We ran r2SCAN+U+rVV10 on MnV2F12 in R-3 and found that its ρ is 3.48 g/cm^3 and its ΔE vs. competing phases is -2 meV per atom.

When the ScAg₃Hg₂(311) surface in P2₁/m is calculated with r2SCAN, the surface energy is 0.93 J/m^2.